Calculated properties

When LaRu2Si2 (space group No. 139) (r2SCAN structure) is calculated with r²SCAN + spin-orbit coupling, the product ρλ of resistivity and mean free path (constant mean free path, along a) is 25.1 ×10⁻¹⁶ Ω m², the product ρλ of resistivity and mean free path (constant mean free path, along c) is 10.3 ×10⁻¹⁶ Ω m² and the product ρλ of resistivity and mean free path (constant mean free path, from the conductivity's mean over directions) is 17.0 ×10⁻¹⁶ Ω m².
When the ligand transfer F* + SiCl4 → Cl* + SiFCl3, which hands Cl to a top Al atom (originally bonded to 5 F) on amorphous AlF3 (1.39 nm² cell) is calculated with ωB97M-V//r²SCAN+rVV10 (remark: not checked against measurements; one site of one small amorphous model), the adsorption energy before reaction (negative if bound) is -0.71 eV, the reaction energy (from the separated reactants to the separated products) is -0.23 eV, the reaction energy (from the separated reactants to the adsorbed products, before desorption) is -0.67 eV and the desorption energy of the gaseous product is 0.45 eV.